{"compound": "PbGe13", "space_group": "I-4m2", "method": "r2SCAN", "E_f [eV atom⁻¹]": 0.06}